DFT results

Compound; Space group; Functional; Result
AgPuS2; P21/m; DFT-r2SCAN; "theoretical least direct gap 0.83 eV; theoretical band gap with spin-orbit coupling 0.66 eV"
Sc₄GeTe₃; I4/mmm; DFT-r2SCAN; "reflectance (450 nm) 36 %; reflectance (550 nm) 35 %; reflectance (633 nm) 35 %; reflectance (650 nm) 35 %"
Ba-Mg-Zn-In compound BaMgZn₂In₂; P-3m1; DFT-r2SCAN; "mean Bader charge (Ba) 1.19 e; mean Bader charge (Mg) 1.52 e; mean Bader charge (Zn) -0.60 e; mean Bader charge (In) -0.75 e"
Nb-Cr-Mn compound Nb₂CrMn; P4/mmm; DFT-r2SCAN; "electrons per atom (filled shells, Nb 4d) 4.2; band centre from the Fermi level (filled shells, Nb 4d) -2.39 eV; electrons per atom (filled shells, Cr 3d) 5.1; band centre from the Fermi level (filled shells, Cr 3d) -1.61 eV; electrons per atom (filled shells, Mn 3d) 5.9; band centre from the Fermi level (filled shells, Mn 3d) -1.73 eV"
Ca3Al5; Cmcm; DFT-r2SCAN; "unscreened plasma energy of free electrons 2.77 eV; least unscreened plasma energy over polarisations 1.81 eV; lowest plasmon 12.42 eV; plasmonic quality −ε1/ε2 at 633 nm 0.01; sunlight absorbed by an opaque piece 41 %; daylight through a 10 nm film 19 %"
potassium barium plutonium oxide (K₂BaPu₂O₇); I4/mmm; r²SCAN+U; volume 17.2 Å³ per atom
lithium scandium vanadium fluoride (LiScVF₆); P4₂nm; r²SCAN+U; "quadrupole coupling size (Sc) 10.8 MHz; highest NQR line (Sc) 2.14 MHz; field gradient Vzz (V) 1.14 ×10²¹ V/m²; field gradient's asymmetry (V) 0.79; quadrupole coupling size (V) 1.44 MHz; highest NQR line (V) 0.288 MHz"
MoSi2-type Hf2Cu; I4/mmm; DFT-r2SCAN; "states at Fermi level with spin-orbit coupling 0.47 per eV per atom; cohesive energy with spin-orbit coupling 5.47 eV/atom"